First-principles data

Sc4As3P in Pm-3m by DFT (LDA) -> ΔH_mix relative to ScAs (Fm-3m) and ScP (Fm-3m) 8.093 meV/atom